{"compound": "C₁₆H₄Cl₄N₄", "space_group": "P1̄", "method": "rVV10", "electron effective mass [mₑ]": 3.99}
{"compound": "Cd₃Be₂STe₄", "space_group": "Cm", "method": "r²SCAN", "electron effective mass [mₑ]": 0.17}
{"compound": "HfSnO4", "space_group": "P-4m2", "system": "at 12 GPa", "method": "MS2", "electron effective mass [mₑ]": 0.31}
{"compound": "PdPbF₆", "space_group": "R3̄m", "method": "HSE", "electron effective mass [mₑ]": 0.69}
{"compound": "Ga₄AlBAs₄Sb₂", "space_group": "Cm", "method": "GGA-PBEsol", "electron effective mass [mₑ]": 0.05}
{"compound": "Pb₄SnSeTe₄", "space_group": "I4/mmm", "method": "r²SCAN", "electron effective mass [mₑ]": 0.25}
{"compound": "carbon ditelluride", "space_group": "Pbcn", "system": "+0.8% biaxial strain in the (001) plane", "method": "HSEsol", "remark": "doubtful", "electron effective mass [mₑ]": 0.74}
{"compound": "Zn7BeSe7Te", "space_group": "P3m1", "method": "r²SCAN", "electron effective mass [mₑ]": 0.14}
{"compound": "Sc₂MoO₆", "space_group": "I4̄2m", "method": "PBEsol+SOC", "electron effective mass [mₑ]": 2.46}
{"compound": "scheelite-type calcium selenate", "method": "SCAN", "electron effective mass [mₑ]": 0.55}
{"compound": "Cd₂HfTiO₆", "space_group": "R3", "method": "mBJ", "remark": "doubtful", "electron effective mass [mₑ]": 5.66}
{"compound": "TiGeO₄", "space_group": "I4̄", "system": "+1.5% biaxial strain in the (001) plane, other dimensions held", "method": "GGA-PBEsol", "electron effective mass [mₑ]": 2.38}
{"compound": "C₆H₁₁NSe₅", "space_group": "P1", "method": "rVV10", "remark": "doubtful", "electron effective mass [mₑ]": 1.78}
{"compound": "C4H4N8", "space_group": "P21/c", "system": "at 4 GPa", "method": "r2SCAN+D3(BJ)", "electron effective mass [mₑ]": 1.33}
{"compound": "Hf3SnS7Se", "space_group": "P3m1", "method": "LDA", "electron effective mass [mₑ]": 0.50}
{"compound": "K2SF2Cl4", "space_group": "I4/mmm", "system": "on the lattice of K2SeF2Cl4", "method": "GGA-PBEsol", "electron effective mass [mₑ]": 0.82}
{"compound": "Zn4SeTe2S", "space_group": "Cm", "system": "+1.6% uniaxial strain along [001], other dimensions held", "method": "GLLB-SC", "electron effective mass [mₑ]": 0.13}
{"compound": "SrPtH4", "space_group": "Immm", "system": "+3.38% shear strain between [001] and [100]", "method": "GGA-PBEsol", "electron effective mass [mₑ]": 0.26}
{"compound": "RbLiPbF₆", "space_group": "P312", "method": "HSE", "electron effective mass [mₑ]": 1.08}
{"compound": "TlIBr₆", "space_group": "P1̄", "method": "GGA-PBEsol", "remark": "doubtful", "electron effective mass [mₑ]": 0.78}
{"compound": "C5H5BrClN", "space_group": "Pca21", "system": "at 2 GPa", "method": "LDA", "electron effective mass [mₑ]": 2.58}
{"compound": "3R-copper indium oxide", "method": "HISS", "electron effective mass [mₑ]": 0.48}
{"compound": "TeAsI", "space_group": "P3m1", "method": "rev-vdW-DF2", "remark": "doubtful: two programs disagree under rev-vdW-DF2", "electron effective mass [mₑ]": 0.57}
{"compound": "Cs2SnCl2At2", "space_group": "I4/mmm", "method": "HSE12", "electron effective mass [mₑ]": 0.30}